{"compound": "Cu2O", "space_group": "Pn-3m", "system": "(111)-plane biaxial strain: +3%, cell clamped out of plane", "method": "rigid-ion Morse (force field)", "energy relative to the unstrained cell [meV/atom]": 15.66, "mean in-plane stress, positive in tension [GPa]": 5.968}
{"compound": "AlBN2", "space_group": "Cm", "system": "-0.5% (010) biaxial strain", "method": "SCAN+rVV10", "energy relative to the unstrained cell [meV/atom]": 0.831, "mean in-plane stress, positive in tension [GPa]": -2.731}